First-principles data

We ran r2SCAN on trigonal ScMgPt₂Al₂ (space group P-3m1, no. 164) and found that its reflectance (450 nm) is 44 %, its reflectance (550 nm) is 51 %, its reflectance (633 nm) is 58 % and its reflectance (650 nm) is 59 %.
We ran r2SCAN on tetragonal Zn₂InGa₆ (space group P4/mmm, no. 123) and found that its electrons per atom (filled shells, Zn 3d) is 9.9, its band centre from the Fermi level (filled shells, Zn 3d) is -7.77 eV, its electrons per atom (filled shells, In 5s) is 1.6, its band centre from the Fermi level (filled shells, In 5s) is -4.52 eV, its electrons per atom (filled shells, In 5p) is 2.0 and its band centre from the Fermi level (filled shells, In 5p) is -3.50 eV.